| crystal | space group | case | method | remark | result |
|---|---|---|---|---|---|
| Ta2Pd | Fmmm | - | PET-OMat-S (machine-learned potential) | - | compression modulus 187 GPa |
| BaRhAl6 | P4/mmm | - | LDA | - | density of electronic states g(E) within roughly 0.2 eV on either side of the Fermi level 0.384 states/eV per atom |
| ScSb3Se4TeS | No. 6 | - | HSE06+D3(BJ) | - | m_e* 0.55 mₑ |
| CaMnF6 | No. 148 | (0001) in-plane biaxial strain of +1.5%, no out-of-plane cell relaxation | r2SCAN+rVV10 | doubtful: it relaxed to a cell whose proportions differ from the given one's by over 8% | net magnetic moment μ 0.4 μB per atom |